Calculated properties

## Sr6HoScB6O18 (No. 148)
HSE06 hybrid DFT results
remark: 4f levels left out
calculated least direct gap: 6.62 eV

## Sn2AgSb (No. 166), 119Sn Mössbauer spectrum
r²SCAN+rVV10 results
isomer shift against CaSnO3 or SnO2 (Sn): 2.54 mm/s
quadrupole splitting (Sn): -0.10 mm/s
field gradient Vzz (Sn): 1.23 ×10²¹ V/m²
field gradient's asymmetry (Sn): 0.00

## Sc2PtGa8 (P4/mmm)
r2SCAN meta-GGA results
volume: 17 Å³ per atom

## RuCa2SbO6 (No. 14)
r2SCAN meta-GGA results
electron density of states mass: 19 m_e
effective density of conduction states at 300 K: 2.1e+21 per cm³
distance to the next conduction band of its spin: 0.00 eV
hole mass: 11 m_e
hole density of states mass: 16 m_e
effective density of valence states at 300 K: 1.6e+21 per cm³

## C10H8N2O4 (No. 15)
r²SCAN+rVV10 results
formation energy: -0.2 eV per atom

## RbNaCdSe2 (P3m1)
r²SCAN+rVV10 results
mean Bader charge (Rb): 0.79 e
mean Bader charge (Na): 0.82 e
mean Bader charge (Cd): 0.72 e
mean Bader charge (Se): -1.16 e

## C14H16N6NiO4S2 (No. 2)
r²SCAN+rVV10 results
net magnetic moment: 0.0 μB per atom

## Cr2ScRbO8 (No. 164)
r2SCAN meta-GGA results
hole mass (in the ab plane): 1.9 m_e
hole mass (along c): 49 m_e

## osarsite (OsAsS) (P21/c)
HSE06 hybrid DFT results
calculated band gap: 1.9 eV
expt.: band gap = 1.3 eV

## KC4O2F2 (P2/c)
HSE06 hybrid DFT results
calculated band gap: 5.3 eV

## Zn6La2Ba (No. 191)
r2SCAN meta-GGA results
interband ε2 (3 eV): 7.3
interband ε2 (5 eV): 7.3

## PdCuF4 (No. 7)
HSE06 hybrid DFT results
calculated least direct gap: 3.87 eV